Calculated properties

At the r2SCAN meta-GGA level, an O atom (bonded to 3 In; 2.84 Å from the defect) at interstitial H (charge -1; as H on metal; nearest metals In at 1.8 Å, In at 1.9 Å, In at 2.6 Å, Zn at 3.2 Å and In at 3.6 Å) in InGaZnO4 (amorphous, quench rate = 270 K/ps) (remark: not checked against measurements; a learned potential made the glass; usually not the lowest form at this charge; without the cell's charged background, about 0.2 eV higher per unit of positive charge; with the core hole its sign may differ) shows an initial-state O 1s binding-energy shift (relative to its element's mean in the defect-free film) of -0.56 eV and an initial-state O 1s binding-energy shift (relative to the same atom without the defect) of -0.29 eV.